Computed values

PBEsol+DMFT run on CaLa2Ni2 (P2/m) finished: max. long-lived d moment (PM state) = 0.034 μB, instantaneous d-shell moment (maximum over sites) = 1.000 μB, quasiparticle mass enhancement = 1.084
DFT (PBEsol) run on Ti₅MoC₃N₃ (P3m1) finished: bulk modulus B_0 = 295 GPa
SOGGA run on Sc₂Cd (Cmcm) finished: average volume per atom = 22 Å³ per atom
DFT (r2SCAN) run on LiAgGa₂S₄ (I4̄2m), +1.2% (001) biaxial strain (remark: without LO-TO splitting) finished: highest Γ-point phonon frequency = 392 cm⁻¹
DFT (LDA) run on Cu₂CrS₄ (I4̄2m) (remark: without LO-TO splitting) finished: highest Γ-point phonon frequency = 489 cm⁻¹
DFT (r2SCAN) run on Cu₂CdGeS₂Se₂ (Fmm2), -3.6% (001) biaxial strain finished: lowest zone-center optical phonon frequency (negative if imaginary) = 51.42 cm⁻¹
DFT (r2SCAN) run on magnesium titanate (C2/m) finished: reciprocal of the direction-averaged inverse hole effective mass = 2.534 m_0
DFT (r2SCAN) run on AgHTe (P21/m) (remark: doubtful: the gap is so narrow that the bands may be crossed or inverted) finished: theoretical smallest direct gap = 0.453 eV